Simulation summary

r²SCAN+rVV10//rev-vdW-DF2 gives oxygen transfer from adsorbed HCHO to the N-terminated ε-TaN(10-11) surface to form adsorbed CH2 (remark: not checked against measurements) a ΔE_rxn (species adsorbed separately) of -1.47 eV.
rev-vdW-DF2 gives *CH3CCH → *CH2CCH + *H on Ni2Al3(10-11) (Al-terminated) (remark: not checked against measurements) a ΔE_rxn (species adsorbed separately) of -0.08 eV.
rev-vdW-DF2 gives the Langmuir–Hinshelwood step CH3CH2OH* + Br* → CH3CH2O* + HBr* on the (110) surface of Mo precovered with 5.3 Br per nm² (1.12 nm² surface supercell) (remark: not checked against measurements; the layer rearranges into a higher form than its reference, and a lower one may exist) a ΔE_rxn (species adsorbed separately) of 0.81 eV.
RPBE//rev-vdW-DF2 predicts that the reaction CF3C(O)CC(CF3)O* → CF2C(O)CC(CF3)O* + F* on Al/Cu-terminated η2-CuAl(001) (axes b < c < a) (remark: not checked against measurements) has a ΔE_rxn (species adsorbed separately) of -1.73 eV.